Pd2Si (palladium silicide) in P-62m, hexagonal, (10-11) slab, outer planes as cut: Pd/Pd/Si/PdSi at depths of 0.0/0.5/0.7/1.2 Å by optB88-vdW//rev-vdW-DF2 (remark: not checked against measurements) => work function 4.9 eV; vs measured: Pd2Si (P-62m): work function = 5.1 eV
gas-phase DEA pathway from CF3SO3H to the fragment anion CF3⁻ and its neutral counterpart SO2(OH), parent molecule: trifluoromethanesulfonic acid by B2GP-PLYP-D3(BJ)//ωB97X-D3(BJ) (remark: not checked against measurements) => thermochemical threshold energy at 0 K 1.10 eV
HfSiO4 in I41/amd, vacancy of O, net spin 0 μB at charge +2 and 1 μB at charge +1 by DFT-r2SCAN (remark: one charge is never the lowest (negative U); this method missed its lab check) => transition level above valence band (+2/+1) 2.63 eV, transition level below conduction band (+2/+1) 3.36 eV
HfZrO4 in Pc, Al on Hf's site next to a vacancy of O, polar orthorhombic phase, Hf and Zr in alternate (001) planes, charge +1, on the O site with 2 Hf at 2.04 to 2.13 Å and 1 Zr at 2.17 Å, atom: Zr with 6 O at 2.01 to 2.18 Å, 2.4 Å from the defect by PBEsol ΔSCF on r²SCAN geometries (remark: such values missed their lab check, which had only other elements) => core-level Zr 3d binding-energy shift (relative to the perfect crystal) 0.19 eV
the 180° domain wall on (100) in polar orthorhombic (Pca21) HfO2, with the tetragonal pattern reversed and the polar layers in register, at +2% biaxial strain across the polar axis by DFT-r2SCAN (remark: not checked against measurements) => wall energy 374.1 mJ/m², barrier for the whole wall to move one step (with oxygen crossing the cation plane) 24.1 mJ/m², change in polarization across the wall (with oxygen crossing the cation plane) 145.9 μC/cm²
Al2O3 in the amorphous state, reaction Al-O + HF → Al-F + H-O of one molecule with one Al-O bond, at one 1.74 Å bond picked as typical, with the attacked Al bonded to 4 O, and the leaving O to 3 Al at angles of 114° and 116° to the bond, in the product by r²SCAN+rVV10 (remark: a learned potential made the glass; other bonds change too; the molecule splits at another bond first; the attacked bond doesn't fully break) => Bader charge of the attacked Al 2.51 e, Bader charge of the leaving O -1.52 e, Bader charge of the molecule's F -0.88 e, Bader charge of the transferred H 0.63 e
isolated neutral Al–Cd diatomic system, lowest electronic state found, spin-unrestricted by scalar-relativistic LDA (remark: unlike r2SCAN's) => net number of unpaired spins (1.4 Å apart) 1, net number of unpaired spins (1.5 Å apart) 1
amorphous SiO2 surface bearing 4.1 OH groups per nm², HfCl4 adsorbed on a full inhibitor layer of butylphosphonic acid (bound by BuPO3H2 + OH* → PC4H10O3* + H2O; 3.4 per nm²), less one molecule per cell,, 1.45 nm² cell by transition-state theory on rev-vdW-DF2//r²SCAN+rVV10 (remark: not checked against measurements; one patch of a glass that a learned potential made; the slab has a lower form; with estimated vibrations) => Arrhenius activation energy of molecular desorption (250 °C) 2.00 eV, log10 of the rate constant of molecular desorption in s⁻¹ (150 °C) -5.8, log10 of the rate constant of molecular desorption in s⁻¹ (250 °C) -1.3, log10 of the rate constant of molecular desorption in s⁻¹ (350 °C) 1.8
HF-mediated Si–O bond scission in the SiO2 model cluster Si(OH)F2-OSi(OH)3 in water, 3 further explicit waters, etchant at 1 mol/L, an alternative to the lowest path found, associative path by ωB97M-V/C-PCM//B3LYP-D4 (remark: this method missed its lab check) => Gibbs energy barrier at 25 °C (largest rise from the reactants or any minimum reached first) 42.3 kJ/mol
amorphous mixed oxide of indium, gallium and zinc in the atomic proportions 1:1:4, O atom (neighbours Ga at 1.91 Å (which has 4 O), Ga at 1.91 Å (4 O), Zn at 2.08 Å (4 O), In at 2.31 Å (5 O)), defect-free, quenched sample 2, 1 eV broadening, energy scale calibrated to ZnO's measured peak by LAK with a full core hole on r²SCAN geometries (remark: such values missed their lab check; a learned potential made the glass) => onset of the O K-edge absorption (where the cross-section reaches 0.25 Mb) 532.85 eV, centroid of the O K-edge absorption (over 528 to 548 eV) 538.40 eV, peak energy of the O K-edge absorption (the only peak) 535.7 eV
N segregated at the Σ3 (112)[1-10] symmetric tilt grain boundary in fcc Rh, one solute atom per 0.71 nm² by RPBE (remark: the same calculation in r2SCAN missed its lab check) => segregation energy from an interstitial site in bulk Rh (negative if bound) (most stable site) -0.65 eV
W(100) without adsorbates, one impact of a neutral 15 eV He atom, incident along the normal, on a line that passes 0.77 Å from W at the top and 1.23 Å from W 1.5 Å below the top, slab at 0 K, depths below the host's highest atom, negative above it by r²SCAN molecular dynamics (remark: one trajectory, not a mean) => depth of the projectile (at 16.9 fs) -0.69 Å, depth of the projectile (at 22.3 fs) -0.88 Å, depth of the projectile (at 28 fs) -1.82 Å, depth of the projectile (at 30.5 fs) -2.39 Å, depth of the projectile (at 35.5 fs) -3.52 Å
Si atom adsorbed on Mo(110) at a Br precoverage of 6.2 nm⁻², 1.12 nm² cell by rev-vdW-DF2 => net Bader charge on the adsorbate -0.21 e, work function change on adsorption 0.11 eV, highest harmonic wavenumber of the adsorbate 302 cm-1
isolated neutral Rb–Rb atom pair, lowest electronic state found, spin-unrestricted by scalar-relativistic Hartree-Fock (remark: unlike r2SCAN's) => net number of unpaired spins (1.1 Å apart) 4
the gas-phase dissociative electron attachment e⁻ + InH2(NEt2) → InH2⁻ + NEt2 by r²SCAN-D4//ωB97X-D3(BJ) (remark: not checked against measurements) => thermochemical threshold energy at 0 K 1.10 eV
H interstitial near the amorphous Al2O3/amorphous InGa3Zn2O8 interface, 0.9 Å into the amorphous InGa3Zn2O8 from interface 1, bonded to 1 O at charge +1, bonded to 1 Ga + 1 Zn at charge -1 by HISS (remark: one site in one model; one charge is only metastable; the glass itself may hold the carrier; its depth differs with its charge; the same calculation in HSE06 missed its lab check) => transition level above valence band of amorphous InGa3Zn2O8 (+1/-1) 4.32 eV
one Cl2 molecule on free-standing nanoporous graphene (one C6 ring removed, 6 pore-edge C atoms replaced by O) by rev-vdW-DF2 on r²SCAN+rVV10 geometries (remark: r2SCAN+rVV10 missed its lab check on the few such cases measured; partly strain, at r2SCAN+rVV10's lattice constant) => energy relative to the free gas (at the transition state for passing through) 0.47 eV, barrier to pass through the sheet from its physisorption well 0.73 eV, barrier from its well within the opening to the highest point of its way through 0.251 eV
amorphous mixed oxide of indium, gallium and zinc in the atomic proportions 2:1:2, O atom (bonded to 3 In and 1 Ga; 3.31 Å from the defect) at an O vacancy (charge 0; the missing O was bonded to 1 In and 2 Ga; nearest metals Ga at 1.6 Å, Ga at 1.6 Å, In at 2.7 Å, Ga at 3.2 Å and Zn at 3.3 Å) by HSE06 on r²SCAN geometries (remark: such values missed their lab check; a learned potential made the glass) => quadrupole coupling C_Q of ¹⁷O -3.64 MHz
uncovered (111) face of copper, surface Cu atom (bonded to 9 Cu, and to Br and Hf of the adsorbate; 0.1 Å above the adsorbate-free surface's top heavy atom; one of 2 alike) beside intact adsorbed HfBr4, coverage 1.14 per nm² by r²SCAN on r²SCAN+rVV10 geometries => Bader charge of Cu (ground state) 0.08 e, Bader charge of Cu (with the core hole, counting its charge) 0.58 e
gaseous TiCp(NMe2)⁺, doublet, rearranged, cation of: (cyclopentadienyl)(dimethylamido)titanium by ωB97X-D3(BJ) => shortest Ti-C distance 2.267 Å, Ti-N distance 1.838 Å
titanium ruthenium silicide (TiRuSi) in Pnma, orthorhombic, r2SCAN structure, axes b < a < c by r²SCAN with spin–orbit coupling + Boltzmann transport with a constant mean free path (remark: the same calculation in r2SCAN missed its lab check; the mean Hall coefficient's sign depends on the scattering that is assumed) => ordinary weak-field Hall coefficient at 295 K (negative if electron-like) (field along a) 7.79 ×10⁻¹⁰ m³/C, ordinary weak-field Hall coefficient at 295 K (negative if electron-like) (field along b) -19.1 ×10⁻¹⁰ m³/C, ordinary weak-field Hall coefficient at 295 K (negative if electron-like) (field along c) -21.9 ×10⁻¹⁰ m³/C, ordinary weak-field Hall coefficient at 295 K (negative if electron-like) (averaged over directions) -11.0 ×10⁻¹⁰ m³/C
gaseous ReOF4⁻, anion of: tetrafluorooxorhenium by ωB97M-V//ωB97X-D3(BJ) => ground-state spin multiplicity 1
amorphous Si2N2O with 1.7 NH2, 3.4 OH and 3.4 NH per nm², reaction NH2* + H2O2 → OOH* + NH3 (surface group's replacement), 1.18 nm² cell by ωB97M-V//r²SCAN+rVV10 (remark: not checked against measurements; its edge-sharing tetrahedra may be unusually reactive; one patch of a glass that a learned potential made) => activation barrier (from the adsorbed state) 0.69 eV, transition-state energy (relative to the separated reactants) -0.02 eV, reverse barrier (from an intermediate) 0.89 eV
hydroxylated monoclinic ZrO2(-111), with 4.5 bridging OH per nm², reaction MoCl5 → MoCl4* + Cl* at a full inhibitor layer of trimethoxy(propyl)silane (bound by Si(nPr)(OMe)3 + H* → SiC5H13O2* + CH4O; 2.3 per nm²), 1.33 nm² cell, gas at 10 Pa by transition-state theory on r²SCAN+rVV10 (remark: not checked against measurements; a higher saddle may lie on the way; a surface atom is drawn up, over an unknown barrier; from a constrained structure, not a true saddle; other bonds change too; with estimated vibrations) => log10 of the reverse rate constant in s⁻¹ (400 °C) -4.7